Task: estimate the DFT-r2SCAN result for ordered Sn₀.₅Ge₀.₄₃₇₅Si₀.₀₆₂₅ (space group P3m1, #156).
Answer: unit cell dimension a 4.313 Å, lattice parameter c 28.49 Å, crystallographic density Dx 5.378 g/cc, average nearest-neighbor distance 2.603 Å, distance from silicon to the closest atom in its first coordination shell 2.600 Å and maximum first-shell Si–neighbour separation r_max 2.629 Å

Q: What does PBEsol+DMFT give for Hf₂V₃Fe (space group R3̄m, #166)?
A: The largest screened d-shell local moment in the paramagnetic phase is 0.212 Bohr magnetons, the largest instantaneous d-shell magnetic moment is 1.910 Bohr magnetons and the quasi-particle mass in units of the bare band mass is 1.225.

Task: estimate the OFR2 result for CsTmO₂ (space group R3̄m, #166) (at the lattice parameters of RbTmO₂).
Answer: total magnetic moment per atom 0.50 μB/atom

Task: estimate the DFT-PBEsol result for YMgAl₄ (space group F4̄3m, #216).
Answer: frequency of the lowest Γ-point optical mode (negative values denote imaginary frequencies) 158.9 cm⁻¹

Q: What does DFT-r2SCAN give for SrSbAsO₆ (space group P3̄1m, #162)?
A: The conduction-band effective mass is 0.53 m0.

Q: What does DFT-PBEsol give for HfNbO4 (space group C2/m)?
A: The cell volume per atom is 13.7 Å³ per atom.

Q: What does r2SCAN+D3(BJ) give for C₂₂H₁₈O₂ (space group P1̄, #2) (under an applied pressure of 2 GPa) (remark: doubtful)?
A: The direction-averaged hole mass mh (harmonic mean) is 3.343 m0.

Task: estimate the optB88-vdW result for TiW₂Al₅ (space group P4/mmm, #123) (-0.5% axial strain in the [110] direction).
Answer: calculated bandgap 0.00 eV

Q: What does DFT-r2SCAN give for Fe₃CoPdNi (space group P4mm, #99)?
A: The total magnetic moment per atom is 1.97 μB/atom.

Q: What does PET-OMat-S (machine-learned potential) give for Mg₂RhAl (space group P6₃/mmc, #194)?
A: The stiffness matrix element C44 is 46.10 GPa, the isotropic Poisson ratio (VRH) is 0.302, the speed of sound (longitudinal, polycrystalline) is 5.655 km/s, the transverse elastic wave velocity in the polycrystal is 3.014 km/s and the Debye temperature (elastic) is 384.1 K.

Task: estimate the DFT (LDA) result for Ti₂HfS₄Se₂ (space group Cm, #8) (under an applied pressure of 4 GPa).
Answer: near-Fermi-level density of states (DOS, window half-width ≈ 0.2 eV) 0.230 states/eV per atom

Q: What does PET-MAD-S 1.6 (machine-learned potential) give for InSbSe₂ (space group C2/m, #12)?
A: The bulk modulus B is 31 GPa.

Q: What does DFT-HSE06 give for Li₄MnVP₃O₁₂ (space group P1, #1)?
A: The maximum spin magnetic moment on a single atom is 4.608 Bohr magnetons.

Task: estimate the DFT-HSE06 result for Pb₂Zr₃O₈ (space group C2/m, #12).
Answer: calculated smallest direct gap 4.553 eV

Task: estimate the MACE-MPA-0 (machine-learned potential) result for Rb₂Ga₂PbSn (space group P4mm, #99) (remark: without LO-TO splitting).
Answer: highest-frequency Γ mode without LO–TO splitting 133 cm⁻¹

Task: estimate the DFT-r2SCAN result for Sc₃GaAl₃N₇ (space group R3m, #160) (+2% axial strain in the [11̄00] direction).
Answer: unit cell dimension a 3.076 Å, lattice parameter c 51.44 Å, crystallographic density Dx 4.595 g/cc, average nearest-neighbor distance 2.106 Å, distance from aluminum to the closest atom in its first coordination shell 2.070 Å and maximum first-shell Al–neighbour separation r_max 2.157 Å